Computed values

one-shot HSE06 on r2SCAN+rVV10 orbitals and geometries gives a (100)-cut slab of B1-MgO (Fm-3m) with 7 cationic layers and vacuum on both sides (1 Be_Mg in a bare 3×3 cell of 79 Å², dopants in the first cation layer) (remark: not checked against measurements) a solution energy (taking up wurtzite BeO and giving off rock-salt MgO) of 1.533 eV per Be.